{"formula": "tetragonal Zr5AlSn2 intermetallic", "sg": "I4/mcm", "xc": "r²SCAN, from the optical spectrum", "plasma frequency ω_p of the free electrons [eV]": 2.40}
{"formula": "tetragonal HfGeSe", "sg": "P4/nmm", "xc": "r²SCAN, from the optical spectrum", "plasma frequency ω_p of the free electrons [eV]": 2.75}
{"formula": "tetragonal Rh5Cu intermetallic", "sg": "P4/mmm", "xc": "r²SCAN, from the optical spectrum", "plasma frequency ω_p of the free electrons [eV]": 7.11}
{"formula": "MnNiAl2", "sg": "P4/mmm", "case": "wavelength: 633, thickness: 10", "xc": "r²SCAN, from the optical spectrum", "plasma frequency ω_p of the free electrons [eV]": 5.53}
{"formula": "LiPd2Sb", "sg": "Fm-3m", "xc": "r²SCAN+rVV10, from the optical spectrum", "plasma frequency ω_p of the free electrons [eV]": 7.03}
{"formula": "cubic cobalt lead germanide CoPbGe", "sg": "F-43m", "xc": "r²SCAN, from the optical spectrum", "plasma frequency ω_p of the free electrons [eV]": 3.90}
{"formula": "hexagonal chromium aluminum carbide Cr3AlC2", "sg": "P63/mmc", "xc": "r²SCAN, from the optical spectrum", "plasma frequency ω_p of the free electrons [eV]": 3.19}
{"formula": "rhombohedral bismuth indium selenide Bi3In3Se8", "sg": "R-3m", "xc": "r²SCAN+rVV10, from the optical spectrum", "plasma frequency ω_p of the free electrons [eV]": 2.91}
{"formula": "MAB phase manganese aluminum boride", "sg": "Cmmm", "xc": "r²SCAN, from the optical spectrum", "plasma frequency ω_p of the free electrons [eV]": 3.83}
{"formula": "In2BiTe", "sg": "R-3m", "xc": "r²SCAN+rVV10, from the optical spectrum", "plasma frequency ω_p of the free electrons [eV]": 6.00}
{"formula": "cubic Cs12Rb3Au4 intermetallic", "sg": "Im-3m", "xc": "r²SCAN, from the optical spectrum", "plasma frequency ω_p of the free electrons [eV]": 1.29}
{"formula": "rhombohedral zirconium carbide Zr3C2", "sg": "R-3m", "xc": "r²SCAN+rVV10, from the optical spectrum", "plasma frequency ω_p of the free electrons [eV]": 2.51}
{"formula": "orthorhombic niobium cobalt silicide NbCoSi", "sg": "Pnma", "xc": "r²SCAN, from the optical spectrum", "plasma frequency ω_p of the free electrons [eV]": 1.63}
{"formula": "orthorhombic CuAsTe", "sg": "Pnma", "xc": "r²SCAN, from the optical spectrum", "plasma frequency ω_p of the free electrons [eV]": 1.79}
{"formula": "half-Heusler MgAuSn", "sg": "F-43m", "xc": "r²SCAN, from the optical spectrum", "plasma frequency ω_p of the free electrons [eV]": 6.78}
{"formula": "monoclinic La4GeSbTe2", "sg": "P2/m", "xc": "r²SCAN, from the optical spectrum", "plasma frequency ω_p of the free electrons [eV]": 3.00}
{"formula": "ScRe2", "sg": "P63/mmc", "xc": "r²SCAN, from the optical spectrum", "plasma frequency ω_p of the free electrons [eV]": 4.26}
{"formula": "monoclinic magnesium zirconium nitride MgZr5N6", "sg": "C2/m", "xc": "r²SCAN+rVV10, from the optical spectrum", "plasma frequency ω_p of the free electrons [eV]": 5.73}
{"formula": "tetragonal Pd5InAl2 intermetallic", "sg": "I4/mmm", "case": "wavelength: 633, thickness: 10", "xc": "PBEsol, from the optical spectrum", "plasma frequency ω_p of the free electrons [eV]": 5.91}
{"formula": "tetragonal Fe3CoAl4 intermetallic", "sg": "P4/mmm", "xc": "r²SCAN, from the optical spectrum", "plasma frequency ω_p of the free electrons [eV]": 2.79}
{"formula": "rhombohedral TaNi4Al3 intermetallic", "sg": "R-3m", "xc": "r²SCAN, from the optical spectrum", "plasma frequency ω_p of the free electrons [eV]": 3.70}
{"formula": "orthorhombic tantalum nickel boride TaNiB", "sg": "Cmcm", "xc": "r²SCAN, from the optical spectrum", "plasma frequency ω_p of the free electrons [eV]": 3.63}
{"formula": "tetragonal lanthanum indium oxide LaInO", "sg": "P4/nmm", "xc": "r²SCAN, from the optical spectrum", "plasma frequency ω_p of the free electrons [eV]": 4.39}
{"formula": "cubic scandium niobium oxide Sc3NbO", "sg": "Pm-3m", "xc": "r²SCAN, from the optical spectrum", "plasma frequency ω_p of the free electrons [eV]": 3.73}